Calculated properties

IrH(PF₃)₄/HCHO thermal ALD process for Ir on Ir(111), doses: 10 Pa for 2 s then 100 Pa for 10 s, with 5 s purges / a mean-field microkinetic model on r²SCAN+rVV10//rev-vdW-DF2 (worse than guessing on published processes) (remark: this model missed its lab check; unlimited, CVD-like growth from an endless supply of gas) / net Ir growth per cycle (300 °C) 0.38 atoms/nm²